Computed values

| crystal | symmetry | case | method | remark | ²⁹Si principal hyperfine coupling constant (smallest in magnitude) [MHz] | ²⁹Si principal hyperfine coupling constant (intermediate in magnitude) [MHz] | largest-magnitude principal component of A(²⁹Si) [MHz] |
|---|---|---|---|---|---|---|---|
| diamond cubic elemental silicon | Fd$\bar{3}$m, No. 227 | aluminum at a substitutional site adjacent to tellurium at a substitutional site, charge 0, spin 1/2, about C3v symmetry, nucleus: Si with 4 Si at 2.36 Å, 4.26 Å from the atom with the most spin, mean of 3 alike | HSE06 hybrid DFT | the cell is far too small for this state; rough, as it's sensitive to the k-mesh; the isotropic part lacks core polarization | -13.1 | -13.3 | -13.4 |
| wurtzite AlN | P63mc | Ge on Al's site next to Si on Al's site, charge -1, spin 1/2, about Cs symmetry, nucleus: Si with 4 N at 1.68 to 1.81 Å, part of the defect, 3.47 Å from the atom with the most spin | HSE06 hybrid DFT | this charge is never the stable one; the isotropic part lacks core polarization | -1.54 | 1.69 | 2.18 |
| 4H-carborundum | P6$_{3}$mc, No. 186 | boron at the silicon position adjacent to gallium at the silicon position, 4H polytype, charge -1, spin 1/2, on the hexagonal site of Si and the hexagonal site of Si, about C1 symmetry, nucleus: Si with 4 C at 1.88 to 1.90 Å, 1.89 Å from the atom with the most spin | HSE06 hybrid DFT | the isotropic part lacks core polarization | 20.4 | 20.7 | 21.9 |
| β-trisilicon tetranitride | - | rhenium at the silicon position, charge 0, spin 1/2, about Cs symmetry, nucleus: Si with 4 N at 1.72 to 1.74 Å, 3.31 Å from the atom with the most spin, mean of 2 alike | HSE06 hybrid DFT | the isotropic part lacks core polarization | -27.8 | -28.0 | -33.6 |
| α-quartz silicon dioxide | P3$_{2}$21, No. 154 | magnesium at the silicon position adjacent to a lithium interstitial, charge 0, spin 1/2, about C1 symmetry, nucleus: Si with 4 O at 1.60 to 1.63 Å, 3.73 Å from the atom with the most spin | HSE06 hybrid DFT | the isotropic part lacks core polarization | 1.66 | 2.63 | 2.79 |